α-cristobalite SiO2(101) with 4.9 single silanols per nm², C atom (in C6H20GeHfN3O3; bonded to 3 H and N; one of 6 alike) of the adsorbed product of the step Ge-O-H* + Hf(NMe2)4 → Ge-O-Hf(NMe2)3* + HNMe2 (earlier: GeCl4 binds at O-H and loses Cl as HCl, then H2O replaces the grafted group's Cl with OH, releasing HCl (three times)), coverage 0.61 per nm² by r²SCAN+rVV10 (remark: the product may have lower forms) => shortest bond length C-H 1.09 Å, longest bond length C-H 1.10 Å, bond length C-N 1.46 Å, height above the adsorbate-free surface's top heavy atom 4.1 Å